DFT results

Compound, Space group, Functional, Remark, top zone-centre optical mode [cm⁻¹]
Zn2MgSeTe2, P3m1, PBEsol, without LO-TO splitting, 310
LuRh2PtB, P4/mmm, PBEsol, without LO-TO splitting, 607
TaMoS3Se, P3m1, r2SCAN+D3(BJ), without LO-TO splitting, 452
Gd3ScO, Pm-3m, PBEsol, not the ground state; without LO-TO splitting, 321